Computed values

bare W(110), reaction MoO2Cl2 → MoO2Cl* + Cl* at a full inhibitor layer of pyridine (bound by pyridine → C5H4N* + ½ H2; 4.7 per nm²), 1.48 nm² cell, gas at 10 Pa by transition-state theory on optB88-vdW//r²SCAN+rVV10 (remark: not checked against measurements; from a constrained structure, not a true saddle; other bonds change too; the adsorbed precursor is ionized, so this holds only at about one per cell; the inhibitors move aside, over an unknown barrier; the top may be a constrained point on the way into the layer; with estimated vibrations) -> lg(r_net / s⁻¹) per site, competing pathways excluded, T = 250 °C -3.1, lg(r_net / s⁻¹) per site, competing pathways excluded, T = 400 °C -3.3, lg(r_net / s⁻¹) per site, competing pathways excluded, T = 550 °C -5.2
amorphous SiO2 with 4.1 OH per nm², reaction [C5H12O2Si]H* + RuO4 → [C5H12O2Si]ORuO2(OH)* at a full inhibitor layer of trimethoxy(propyl)silane (bound by Si(nPr)(OMe)3 + H* → SiC5H13O2* + CH4O; 2.8 per nm²), 1.45 nm² cell, gas at 10 Pa by transition-state theory on optB88-vdW//r²SCAN+rVV10 (remark: not checked against measurements; an unconfirmed saddle; one patch of a glass that a learned potential made; the product can fall back, so it assumes a further step that takes 1 s; the slab has a lower form; with estimated vibrations) -> lg(r_net / s⁻¹) per site, competing pathways excluded, T = 150 °C -3.4, lg(r_net / s⁻¹) per site, competing pathways excluded, T = 250 °C -3.6, lg(r_net / s⁻¹) per site, competing pathways excluded, T = 350 °C -4.9